First-principles data

Ga4AlAs5 in Imm2, +2.25% uniaxial strain along [010] by PBEsol => theoretical band-gap energy 0.52 eV [experiment: Al0.2Ga0.8As (alloy, F-43m): band gap 1.7 eV (film, host layers of quantum well solar cell)]
Ni$_{3}$Fe$_{3}$C$_{2}$ in No. 5 by PBEsol => theoretical band-gap energy 0.00 eV
Sb$_{2}$STe$_{2}$ in No. 160, +1% biaxial strain parallel to (0001) by LDA (VWN) (remark: doubtful: the k-points may have missed a band edge, or a crossing of bands) => theoretical band-gap energy 0.38 eV
CrCsP$_{2}$Se$_{7}$ in No. 5, P = 0.5 GPa by HSEsol => theoretical band-gap energy 2.00 eV